Computed values

At the HSE06 hybrid DFT level, W3Mo in Cmmm (lattice fixed to that of W3Cr) shows a calculated band gap of 0.0 eV. At the HSE06 hybrid DFT level, Au2CrO2 in P-3m1 ((0001) biaxial strain, ε = -1%) (remark: doubtful: the k-mesh, or the interpolation on it, may be too coarse) shows a magnetic moment of 0.6 μB/atom.